| compound | space group | system | theory | result |
|---|---|---|---|---|
| Fe2Ga | #140 | - | r2SCAN | density of states within about 0.2 eV of the Fermi level 0.376 states/eV per atom; spin polarisation near the Fermi level -43.99 %; largest spin moment on one atom 2.788 μB |
| SrAg5 | #191 | - | HSE06 | density of states within about 0.2 eV of the Fermi level 0.333 states/eV per atom |
| Ca2Rh2Hg | #71 | using the Ca2Rh2Zn cell parameters | PBEsol | density of states within about 0.2 eV of the Fermi level 0.549 states/eV per atom |
| Ti3Rh2CoAl3 | P-62m | - | HSE06 | density of states within about 0.2 eV of the Fermi level 0.380 states/eV per atom; spin polarisation near the Fermi level 19.86 %; largest spin moment on one atom 1.181 μB |
| Ga3C | #166 | using the Al3C cell parameters | PBEsol | density of states within about 0.2 eV of the Fermi level 0.319 states/eV per atom; mean Fermi velocity 8.808 10⁵ m/s; Drude plasma energy (mean over directions) 7.588 eV; Drude plasma energy (in the basal plane) 7.871 eV; Drude plasma energy (along c) 6.989 eV; resistivity times mean free path, ρλ (mean over directions) 8.905 10⁻¹⁶ Ω m² |
| GaAlNSb | #26 | - | TASK | density of states within about 0.2 eV of the Fermi level 0.143 states/eV per atom |
| CaLa2Te3 | #164 | sheared by +3.6% between the [0001] and [1-100] axes | HSE03 | density of states within about 0.2 eV of the Fermi level 0.350 states/eV per atom; energy relative to the unstrained cell 5.660 meV/atom; shear stress 1.526 GPa |
| Mg2Co3In | #65 | using the Mg2Rh3In cell parameters | optB88-vdW | density of states within about 0.2 eV of the Fermi level 1.411 states/eV per atom; spin polarisation near the Fermi level -43.37 %; largest spin moment on one atom 0.372 μB |
| Ti3S3Se2Te | P3m1 | on the lattice of Mo3S3Se2Te | LDA | density of states within about 0.2 eV of the Fermi level 0.853 states/eV per atom |
| Hf4AgZnN2 | #187 | - | r2SCAN | density of states within about 0.2 eV of the Fermi level 0.419 states/eV per atom |
| HfMo2SiC4 | #156 | using the TiMo2SiC4 cell parameters | LDA+SOC | density of states within about 0.2 eV of the Fermi level 0.219 states/eV per atom |
| Ti2Ru4NiAl3 | #99 | - | r²SCAN+rVV10 | density of states within about 0.2 eV of the Fermi level 0.432 states/eV per atom |